Calculated properties

wurtzite-type GaN with scandium substituted on 29.2% of the cation sites (zero stress, one Ga34Sc14N48 special quasirandom structure (SQS)) was studied in DFT (PBEsol) (remark: the same calculation in r2SCAN+rVV10 missed its lab check), where its optical dielectric constant normal to the c-axis equals 6.19 and its out-of-plane optical dielectric constant (parallel to c) equals 6.39.
The reaction Hf(MeCp)2Me2 → Hf(MeCp)2Me* + Me* (opening one of the surface's Si-Si bonds; Hf(MeCp)2Me2 = dimethylbis(methylcyclopentadienyl)hafnium) on Si(100)-(2×1), with one H on each dimer atom (1.18 nm² cell, gas at 10 Pa) was studied in transition-state theory on ωB97M-V//r²SCAN+rVV10 (remark: r2SCAN+rVV10 missed its lab check on sticking probabilities; a lower path may exist; a structure isn't fully relaxed; crowded by its periodic images; the product can fall back, so it assumes a further step that takes 1 s; with estimated vibrations), where its log10 of the site-normalized net reaction rate in s⁻¹ at 150 °C, with competing channels neglected equals -18.2, its log10 of the site-normalized net reaction rate in s⁻¹ at 250 °C, with competing channels neglected equals -15.1, its log10 of the site-normalized net reaction rate in s⁻¹ at 350 °C, with competing channels neglected equals -13.0 and its log10 of the site-normalized net reaction rate in s⁻¹ at 450 °C, with competing channels neglected equals -11.8.
The point defect Au_i in purple plague (AuAl2) in Fm-3m, no. 225 was studied in DFT (r2SCAN), where its Ω_rel (supercell size: 192 sites) equals 11.1 Å3, its d_min(defect–Al) equals 2.73 Å and its Bader charge of the Au defect atom equals -1.50 e.
An inhibitor layer of imidazole (bound by imidazole → C3H3N2* + ½ H2) on bare molybdenum(110) (1.54 nm² supercell, coverage of 0.7 molecules/nm²) was studied in r²SCAN+rVV10, where its fraction of surface area covered by the molecules' vdW spheres equals 0.12, its largest opening diameter equals 10.4 Å and its mean height of the topmost atoms of the molecules above the surface equals 4.9 Å.
Cl on the W site at the (114)[1-10] symmetric tilt grain boundary in C11b WSi2 (one solute per 0.82 nm² of boundary area) was studied in DFT (PBEsol) (remark: not checked against measurements; the solute relaxes over 1 Å off that site), where its minimum segregation energy over all sites, relative to a substitutional site in bulk WSi2 (negative if bound) equals -2.02 eV.
An In atom (neighbours O at 2.01, 2.19, 2.19, 2.20 and 2.47 Å; H at 1.95 Å; nearest metal Zn at 2.96 Å; 1.95 Å from the defect) at an O vacancy holding two H (charge +1; as two H on metals; the missing O was bonded to 4 In and 1 Zn; nearest metals Zn at 1.9 Å, In at 2.4 Å, In at 2.6 Å, In at 2.8 Å and In at 2.8 Å) in a-InZnO (In:Zn = 5:1) was studied in DFT (r2SCAN) (remark: a learned potential made the glass; the structure isn't a minimum in HSE06; this form is never the stable one in HSE06), where its spin-up minus spin-down s-electron count in the atomic PAW sphere equals 0.009 electrons, its np↑ − np↓ within the atomic PAW sphere equals 0.010 electrons and its d component of the site-projected spin magnetisation (PAW sphere) equals 0.017 electrons.
A free-standing 0.44 nm diameter [111] nanowire of Ir in Fm-3m (7 atoms per repeat) was studied in DFT (r2SCAN) (remark: magnetic here, unlike the bulk, perhaps spuriously; another spin state competes), where its N(EF) (with broadening, EF within the gap) equals 0.201 states/(eV atom).
Within r²SCAN + T-matrix and Boltzmann transport, the point defect Co_C in 4H-silicon carbide (4H polytype, C k site, charge state +1, off-site Co resembling an interstitial-vacancy pair, free-carrier scattering neglected, defect concentration 1×10²⁰ cm⁻³, directionally averaged) (remark: this method missed its lab check on dopants that give free carriers; the defect's scattering is probably a little low) is found to have a LTC at 300 K with the defect modelled solely by changes in interatomic force constants of 163 W/(m K).
Within DFT (r2SCAN), the Zr_Hf–N_i pair in m-hafnium oxide (charge +2, C1 symmetry, local vibrational mode: the highest of 2) is found to have a proportion of the vibrational mode's kinetic energy localised on the nitrogen of the defect of 0.63, a fractional contribution to the kinetic energy of the mode from one oxygen atom located 1.36 Å from the defect nitrogen of 0.23 and a fractional contribution to the kinetic energy of the mode from one oxygen atom located 1.38 Å from the defect nitrogen of 0.14.
the gas-phase reaction Al(CH3)3 + Si(OH)2(OSiH3)2 → Al(OSi(OH)(OSiH3)2)(CH3)2 + CH4 (second reactant: a molecular model of a geminal silanol; surface modeled: silica) was studied in ωB97X-D3(BJ) (remark: the new group bends back onto the metal, which a surface may not allow), where its new Al–O bond length in the first product equals 1.73 Å, its first-product Mayer bond order for the newly created Al–O bond equals 1.01 and its Hirshfeld atomic charge of aluminum in product 1 equals 0.56 e.
Within DFT (LDA), rutile-structured TiO2 with Ti-site co-substitution of 1 Ga and 1 P per 8-f.u. supercell (minimum-energy configuration among those examined, no residual stress, sp. gr. P1, rutile parent-cell axes (a ≤ b)) (remark: not checked against measurements; functionals give different space groups; the cell is polar, so this may be a frozen ferroelectric's response; undoped rutile TiO2 comes out much too soft; includes local shifts around the defects) is found to have an ionic dipole moment per unit volume from formal charges of 14.9 μC/cm².
the aqueous scission of the aluminum–oxygen bond in AlF2(H2O)-OAl(OH)2(H2O) (a molecular model for Al2O3) by HF in the presence of H3O⁺ (reactants plus 3 explicit H2O, preformed etchant complex conc. 1 M, incoming group attaches to the metal first) was studied in PBE0-D3(BJ)/SMD//B3LYP-D4 (remark: this method missed its lab check; the metal has fewer neighbors than in many solids, so may react far more easily than its film; the metal may hold too few waters; ωB97M-V's barriers on metals are below measured ones; forms with a further bridge, which can be much lower, were left out), where its Gibbs free energy barrier at 25 °C (largest rise from the reactants or any preceding minimum) equals 38.2 kJ mol⁻¹ and its decadic logarithm of the Eyring–Polanyi rate per bond in s⁻¹ at 25 °C with the pre-formed etchant complex at 1 mol dm⁻³ equals 6.1.
Within RPBE//rev-vdW-DF2, CH3CHC(O)CHCHC adsorbed on Rh(211) (remark: the same calculation in rev-vdW-DF2 missed its lab check) is found to have an E_f [CH4(g)/H2O(g)/H2(g) reference] of 7.54 eV.
Within binary-encounter-Bethe (BEB) theory on Hartree-Fock orbitals with an ωB97M-V threshold, gaseous Nb(NtBu)Cl3 (name: (tert-butylimido)trichloroniobium) (remark: not checked against measurements; Hartree-Fock's electronic state may differ from DFT's) is found to have a total EI cross section (70 eV) of 24.6 Å², a total EI cross section (100 eV) of 24.0 Å², a total EI cross section (200 eV) of 19.1 Å², a total EI cross section (500 eV) of 11.2 Å² and a total EI cross section (1000 eV) of 6.76 Å².
Within B2GP-PLYP-D3(BJ)//ωB97X-D3(BJ), the removal of one chlorine atom from an isolated BCl(PH3) molecule to leave B(PH3) (remark: not checked against measurements; a ground state's spin is unsure; the neutral has a lower form) is found to have a dissociation energy at 0 K of 4.77 eV.
Within r²SCAN+rVV10, the ligand transfer F* + AlCl(CH3)2 → Cl* + AlF(CH3)2, which hands Cl to a top Al atom (originally bonded to 2 O and 2 F) on amorphous Al2O3 with 7.2 F per nm² (1.11 nm² cell) (remark: not checked against measurements; one patch of a glass that a learned potential made; the surface is metastable, as it has a lower form) is found to have an adsorption energy of the reactant in the initial state, negative when bound of -1.98 eV, a ΔE_rxn (separated reactants → separated products) of 0.02 eV, an energy of reaction from the isolated reactants to the adsorbed products, without desorption of -1.25 eV and a desorption energy of the product molecule of 1.27 eV.
gaseous Ni(tfac)2 (tfac: trifluoroacetylacetonato) was studied in r²SCAN-D4//PBE0-D3(BJ) (remark: a ground state's spin is unsure), where its ET − ES equals 19.6 kJ mol⁻¹.
The point defect Br_O in cubic indium oxide (most stable geometry for each charge state) was studied in hybrid DFT (HSE06) (remark: not checked against measurements), where its (3+/2+) triple donor level above the valence band equals 0.32 eV, its pressure derivative of the (+3/+2) level position above the valence-band maximum equals -19 meV/GPa and its pressure dependence of the (+3/+2) level depth below EC, d(EC − ET)/dP equals 56 meV/GPa.
Ru in place of one Ti atom 4.5 Å below the Ti(0001) surface was studied in rev-vdW-DF2 (remark: magnetic, but relaxed without spin), where its height of the ruthenium atom over the uppermost atoms of the pristine surface equals -4.56 Å, its Ru displacement from the ideal lattice site equals 0.53 Å, its nearest-neighbor Ru–Ti distance equals 2.60 Å, its Bader charge of the ruthenium atom equals -2.11 e and its maximum host-atom displacement equals 0.45 Å.
The recoil ejection of O from the surface of α-cristobalite SiO2(101) with 4.9 Cl per nm² (kick along the outward normal to the O atom, which has 2 O-Si bonds to the surface and lies 1.87 Å below the highest atom, 1.63 nm² cell at 0 K, one trajectory after a recoil of 11.28 eV) was studied in r²SCAN molecular dynamics, where its O rise (t = 90.35 fs) equals 3.51 Å, its O rise (t = 117.35 fs) equals 4.04 Å and its O rise (t = 141.35 fs) equals 4.50 Å.
an isolated neutral Ca–Br atom pair (lowest state found, E_int/Vnn, with Vnn the nuclear repulsion energy) was studied in scalar-relativistic r²SCAN (remark: not checked against measurements), where its screening function at r = 1.2 Å equals 0.00690, its screening function at r = 1.3 Å equals 0.00516, its screening function at r = 1.4 Å equals 0.00380, its screening function at r = 1.5 Å equals 0.00269, its screening function at r = 1.6 Å equals 0.00180 and its screening function at r = 1.8 Å equals 0.000533.
the La-Pd-Ga compound LaPd2Ga3 in P6/mmm, no. 191 (relaxed using the r2SCAN functional) was studied in DFT (PBEsol), where its product of bulk resistivity and electron mean free path for current along a, with constant mean free path equals 10.8 ×10⁻¹⁶ Ω m², its ρ₀λ product along c (constant mean free path approximation) equals 16.2 ×10⁻¹⁶ Ω m² and its ρλ product (constant mean free path, from the direction-averaged conductivity) equals 12.2 ×10⁻¹⁶ Ω m².
Within DD-PBE0 on r²SCAN+rVV10 geometries, rutile-structured TiO2 with Ti-site co-substitution of 2 Al and 1 Mo per 8-f.u. supercell (most stable configuration found, fully relaxed cell, orthorhombic Imm2) (remark: not checked against measurements) is found to have a computed band gap Eg of 2.95 eV.
substitutional S on the Sc site at the Al3Sc(111)/Ti(0001) coincidence interface (1 solute per 0.87 nm², 1:4 surface unit cell match, twist angle 0°, Ti strain -1.6% and -1.6%) was studied in DFT (PBEsol) (remark: the same calculation in r2SCAN missed its lab check; an idealized interface, with no sites tried inside the Ti; the conductor would break within itself first), where its Rice-Wang change in cleavage work per impurity atom (negative when embrittling), impurity left on the Ti side of the cleaved interface equals -0.76 eV.